Computed values

Q: What does r2SCAN+U+rVV10 give for V₂WO₇ (Imm2)?
A: The V/N is 12.3 Å^3/atom.

Q: What does r²SCAN give for Ca₄Ga₅As (Immm)?
A: The V/N is 23.8 Å^3/atom.

Task: estimate the r²SCAN result for GeMoO₅ (Ima2).
Answer: V/N 13.8 Å^3/atom

Q: What does r2SCAN+rVV10 give for Ni₂·H₂O (Pc)?
A: The V/N is 8.3 Å^3/atom.